First-principles data

According to PBE, ordered CuIn0.5Ga0.5Se2 [I-4] ((001) biaxial strain, ε = -2%) has a mean atomic volume of 23.7 Å³/atom.
At the vdW-DF2 level, HgSnS2 [P-6m2] (remark: doubtful: the gap is so narrow that the bands may be crossed or inverted) shows a theoretical minimum direct band gap of 0.219 eV.
At the PBE level, Ge5SiN8 [F-43m] shows a hole effective mass m_h* harmonically averaged over directions of 0.707 mₑ.
At the PBE level, Ir2TiZn [Fm-3m] ((111) biaxial strain, ε = -1.6%) shows a strain energy of 10.73 meV/atom and an average in-plane normal stress (+ tensile, − compressive) of -7.623 GPa.